formula; symmetry; method; SOC-corrected r2SCAN band gap [eV]
NaCs2As7; P21/c; r2SCAN + spin-orbit coupling; 1.76
TiPN3; C2/c; r2SCAN + spin-orbit coupling; 0.86